First-principles data

At the r²SCAN level, ordered Sr$_{0.5}$Ca$_{0.5}$TiO$_3$ (P4mm) (+2.4% biaxial strain parallel to (001)) (remark: doubtful) shows a computed E$_{gap}$ of 2.14 eV.
At the PBEsol level, cubic antiperovskite Ca$_3$SbN (uniaxially strained by +2% along [110]) shows a D$_{calc}$ of 3.788 g cm⁻³, an avg. NN distance r$_{NN}$ of 2.603 Å, a shortest N nearest-neighbour distance of 2.394 Å, a largest N–ligand distance in the first coordination shell of 2.421 Å and an avg. transverse strain ε$_T$ of -0.324 %.